hexagonal SnNi₂Zr (space group P6₃/mmc), (11-20) surface plane, t_film = 10.6 Å
functional: HSE06
computed band gap: 0.00 eV
expt.: bulk SnNi2Zr (Heusler, Fm-3m): band gap 0 eV (a metal, no gap)

Ag2CuSbTe4 (space group I-42m)
functional: HISS
computed band gap: 0.00 eV

orthorhombic Pd₂PtLa₂ (space group Immm), (100) surface plane, t_film = 12.4 Å
functional: HSEsol
computed band gap: 0.00 eV

tetragonal SnAu₃Sb₂ (space group I4/mmm), (100) surface plane, t_film = 8.0 Å
functional: HSE06
computed band gap: 0.00 eV

CsGaSe2 (space group C2/c)
functional: GW (G0W0@r2SCAN)
computed band gap: 4.09 eV

orthorhombic SnAuPd₂Cu₄ (space group Amm2)
functional: BLYP
computed band gap: 0.00 eV

trigonal LaLi₂NaP₂ (space group P-3m1), (10-10) surface plane, t_film = 11.1 Å
functional: HSE06
computed band gap: 1.20 eV

AuMgBa, thin film exposing the (101) face, roughly 12 angstroms thick, using the ordered phase's crystallographic axes, outermost gold atoms replaced by silicon
functional: HSE06
computed band gap: 0.00 eV

tetragonal MgSO₄ (anhydrous magnesium sulfate) (space group I4₁/amd), (110) surface plane, t_film = 9.3 Å
functional: r2SCAN+rVV10
computed band gap: 5.96 eV

triclinic Ni₈RhTa₂ (space group P-1)
functional: GAM
computed band gap: 0.00 eV

tetragonal Cu₃SbTe₄ (space group I-42m), (100) surface plane, t_film = 15.1 Å
functional: PBEsol
computed band gap: 0.00 eV

monoclinic BiScS₂ (space group C2/c), (010) surface plane, t_film = 7.3 Å
functional: r2SCAN+SOC
computed band gap: 0.18 eV